{"compound": "α-cristobalite SiO2(101) with 4.9 single silanols per nm²", "system": "reaction Sn-O-H* + SiMe3(NMe2) → Sn-O-SiMe3* + HNMe2 (next cycle's ligand exchange; following O-H* + SnCl4 → O-SnCl3* + HCl and then O-SnCl3* + H2O → O-SnCl2(OH)* + HCl and then O-SnCl2(OH)* + H2O → O-SnCl(OH)2* + HCl and then O-SnCl(OH)2* + H2O → O-Sn(OH)3* + HCl; the grafted Sn is bonded to one O and one OH of the surface), 1.63 nm² cell", "method": "HSE06-D3(BJ)//r2SCAN+rVV10", "remark": "the reference surface relaxed to a lower form; the starting fragment isn't quite the equation's", "calculated E_LUMO − E_HOMO of the thin slab before the step (surface states counted) [eV]": 6.63, "vacuum-aligned highest occupied eigenvalue of the initial slab [eV]": -8.71, "E_LUMO − E_vac of the slab before reaction [eV]": -2.07, "calculated energy gap of the reacted thin slab including surface states once any gaseous product has left [eV]": 6.17, "energy of the slab's highest occupied state with respect to vacuum after reaction and desorption of any gaseous byproduct [eV]": -8.12, "E_LUMO − E_vac of the slab after reaction, with any gaseous byproduct removed [eV]": -1.95}